Computed values

Q: What does DFT-r2SCAN give for K$_{2}$Ni$_{3}$S$_{4}$ (Fddd)?
A: The occupation n_3p per K atom is 6.0, the DOS-weighted average of E − E$_{VBM}$ over occupied K 3p states is -14.43 eV, the occupation n_3d per Ni atom is 8.7, the DOS-weighted average of E − E$_{VBM}$ over occupied Ni 3d states is -1.62 eV, the occupation n_3p per S atom is 4.8 and the DOS-weighted average of E − E$_{VBM}$ over occupied S 3p states is -3.76 eV.

Q: What does DFT-r2SCAN give for CaScNi$_{2}$As$_{2}$ (P6$_{3}$/mmc)?
A: The occupation n_4p per As atom is 4.2 and the arsenic 4p band centre (filled states only, Fermi level at zero) is -3.91 eV.

Q: What does DFT-r2SCAN give for NpNiSn (Pnma)?
A: The occupation n_6d per Np atom is 2.6, the neptunium 6d band centre (filled states only, Fermi level at zero) is -2.55 eV, the occupation n_5f per Np atom is 4.1, the neptunium 5f band centre (filled states only, Fermi level at zero) is -0.98 eV, the occupation n_3d per Ni atom is 8.9 and the nickel 3d band centre (filled states only, Fermi level at zero) is -1.82 eV.

Task: estimate the r2SCAN+rVV10 result for SnYKSe4 (No. 4).
Answer: occupation n_3p per K atom 6.0, DOS-weighted average of E − E$_{VBM}$ over occupied K 3p states -13.33 eV, occupation n_4d per Y atom 1.7, occupation n_5s per Sn atom 1.2, DOS-weighted average of E − E$_{VBM}$ over occupied Sn 5s states -7.89 eV and occupation n_5p per Sn atom 2.1

Q: What does DFT-r2SCAN give for Dy$_{3}$NSe$_{3}$ (Pnma)?
A: The occupation n_5d per Dy atom is 1.5, the DOS-weighted average of E − E$_{VBM}$ over occupied Dy 5d states is -2.31 eV, the occupation n_2p per N atom is 4.1, the DOS-weighted average of E − E$_{VBM}$ over occupied N 2p states is -1.67 eV, the occupation n_4p per Se atom is 4.7 and the DOS-weighted average of E − E$_{VBM}$ over occupied Se 4p states is -2.19 eV.

Task: estimate the r2SCAN+U result for MnZrV$_{2}$O$_{6}$ (P1).
Answer: occupation n_3d per Mn atom 5.2, DOS-weighted average of E − E$_{VBM}$ over occupied Mn 3d states -2.99 eV, occupation n_4d per Zr atom 1.8, DOS-weighted average of E − E$_{VBM}$ over occupied Zr 4d states -5.25 eV, occupation n_3d per V atom 3.1 and DOS-weighted average of E − E$_{VBM}$ over occupied V 3d states -2.52 eV

Task: estimate the DFT-r2SCAN result for Fe$_{3}$PtAl$_{4}$ (Pmmm).
Answer: occupation n_3d per Fe atom 6.9, iron 3d band centre (filled states only, Fermi level at zero) -2.50 eV, occupation n_5d per Pt atom 9.0, platinum 5d band centre (filled states only, Fermi level at zero) -4.77 eV, occupation n_3p per Al atom 2.4 and aluminum 3p band centre (filled states only, Fermi level at zero) -4.52 eV

Q: What does DFT-r2SCAN give for CmSiO$_{4}$ (I4$_{1}$/amd)?
A: The occupation n_2p per O atom is 4.9 and the oxygen 2p band centre (filled states only, Fermi level at zero) is -2.57 eV.

Q: What does r2SCAN+rVV10 give for NaBa$_{4}$Bi$_{3}$O (I4/mcm)?
A: The occupation n_5p per Ba atom is 5.9, the DOS-weighted average of E − E$_{VBM}$ over occupied Ba 5p states is -13.50 eV, the occupation n_6s per Bi atom is 1.8, the DOS-weighted average of E − E$_{VBM}$ over occupied Bi 6s states is -9.97 eV, the occupation n_6p per Bi atom is 4.5 and the DOS-weighted average of E − E$_{VBM}$ over occupied Bi 6p states is -1.39 eV.

Q: What does r2SCAN+rVV10 give for NaH$_{2}$I$_{3}$ (Cmc2$_{1}$)?
A: The occupation n_1s per H atom is 0.6, the DOS-weighted average of E − E$_{VBM}$ over occupied H 1s states is -5.14 eV, the occupation n_5p per I atom is 5.3 and the DOS-weighted average of E − E$_{VBM}$ over occupied I 5p states is -1.69 eV.

Q: What does r2SCAN+rVV10 give for Na$_{2}$Pb$_{3}$PaSe$_{6}$ (C2/m)?
A: The occupation n_4p per Se atom is 4.7 and the DOS-weighted average of E − E$_{VBM}$ over occupied Se 4p states is -3.05 eV.

Task: estimate the DFT-r2SCAN result for La$_{8}$RuGa$_{2}$ (C2/m).
Answer: occupation n_5d per La atom 2.3, lanthanum 5d band centre (filled states only, Fermi level at zero) -1.40 eV, occupation n_4f per La atom 0.2, lanthanum 4f band centre (filled states only, Fermi level at zero) -1.10 eV, occupation n_4d per Ru atom 7.3 and ruthenium 4d band centre (filled states only, Fermi level at zero) -2.12 eV

Q: What does DFT-r2SCAN give for Zr$_{4}$GeN$_{2}$ (Cmcm)?
A: The occupation n_4d per Zr atom is 2.8, the zirconium 4d band centre (filled states only, Fermi level at zero) is -2.84 eV, the occupation n_4s per Ge atom is 1.3, the germanium 4s band centre (filled states only, Fermi level at zero) is -9.44 eV, the occupation n_4p per Ge atom is 3.1 and the germanium 4p band centre (filled states only, Fermi level at zero) is -3.19 eV.

Task: estimate the r2SCAN+rVV10 result for ZnTeI (C2/m).
Answer: occupation n_5p per I atom 5.5 and DOS-weighted average of E − E$_{VBM}$ over occupied I 5p states -2.49 eV

Task: estimate the r2SCAN+rVV10 result for BiSe$_{2}$ (C2/m).
Answer: occupation n_6s per Bi atom 2.0, DOS-weighted average of E − E$_{VBM}$ over occupied Bi 6s states -10.55 eV, occupation n_6p per Bi atom 2.3, occupation n_4p per Se atom 4.4 and DOS-weighted average of E − E$_{VBM}$ over occupied Se 4p states -2.62 eV

Task: estimate the DFT-r2SCAN result for CaLa$_{7}$Y$_{4}$ (P-1).
Answer: occupation n_5d per La atom 2.4, lanthanum 5d band centre (filled states only, Fermi level at zero) -0.94 eV, occupation n_4f per La atom 0.1, lanthanum 4f band centre (filled states only, Fermi level at zero) -0.62 eV, occupation n_4d per Y atom 1.8 and yttrium 4d band centre (filled states only, Fermi level at zero) -0.85 eV